First-principles data

A neutral germanium-on-silicon antisite (Ge_{Si}) (next to 2 Ge and 2 Si) in orthorhombic ordered Si0.5Ge0.25Sn0.25 in #24 (32-atom supercell) was studied in DFT-r2SCAN, where its mean outward shift of the defect site's first shell of neighbours equals 0.041 Å and its largest shift of a host atom equals 0.042 Å.
Within DFT-HSE06, a (110) film of Ag3Al7 (about 12 Å thick ({551} on the underlying cubic axes), with Co for the outermost Al) is found to have a density of states within about 0.2 eV of the Fermi level of 0.252 states/eV per atom, a spin polarisation near the Fermi level of -1.74 % and a largest spin moment on one atom of 1.942 μB.